The point defect Mg_Sc (site 1 of 3) in scandium indium nitride (Sc5In2N7) (C2/m) (1 in 10) was studied in DFT (r2SCAN), where its lattice constant a equals 10.62 Å, its lattice constant b equals 3.222 Å, its lattice constant c equals 9.673 Å, its mean distance from the doped site to its 6 nearest neighbours equals 2.276 Å and its change in volume per atom equals -0.499 %.
Within DFT (r2SCAN), intermetallic YPd2Sn (P6_3/mmc) is found to have a lattice constant a of 4.559 Å and a lattice constant c of 8.950 Å.
intermetallic TaNi7 (P-6m2) was studied in DFT (r2SCAN), where its lattice constant a equals 5.045 Å and its lattice constant c equals 4.078 Å.
A (111) film of CmPd3 (about 7 Å thick) was studied in DFT (PBEsol) (remark: not the ground state), where its lattice constant a equals 5.782 Å, its mean distance to the nearest neighbour equals 2.828 Å and its height between the outermost atoms equals 4.884 Å.
Within hybrid DFT (HSE06), barium iridium oxide (Ba2IrO4) (P4/mmm) (remark: not the ground state) is found to have a lattice constant a of 6.077 Å and a lattice constant c of 3.632 Å.
CrFeSi (F-43m) was studied in DFT (r2SCAN), where its lattice constant a equals 5.311 Å.
Within rVV10, InSbTe2 (P2_1/m) is found to have a lattice constant a of 4.550 Å, a lattice constant b of 4.571 Å, a lattice constant c of 13.02 Å, a density of 6.115 g/cm³, a mean distance to the nearest neighbour of 3.048 Å and a β of the conventional cell of 99.45 °.
The point defect O_N (site 6 of 8) in hafnium zirconium titanium nitride (HfZr2Ti5N8) (R3m) (12.5% O) was studied in DFT (r2SCAN), where its lattice constant a equals 3.085 Å, its lattice constant c equals 60.77 Å, its mean distance from the doped site to its 6 nearest neighbours equals 2.280 Å and its change in volume per atom equals 0.210 %.